Calculated properties

Calculations on Gd$_{4}$BiSbO$_{4}$ [P4/mmm] (1/1 SL) with MACE-MPA-0 (machine-learned potential) yield a volume per atom of 20.8 Å³/atom.
With r2SCAN+D4, we obtain for a sheet of LuOBr (two layers, parallel, Br over O) a VBM depth below vacuum of 7.43 eV.